First-principles data

HSE06 predicts that Cu$_{3}$K$_{2}$CsC$_{6}$ (space group C2/m) has a calculated E$_{g}$ of 3.11 eV.

PBEsol predicts that TiNbO4 (space group C2/m) has a calculated E$_{g}$ of 0.00 eV.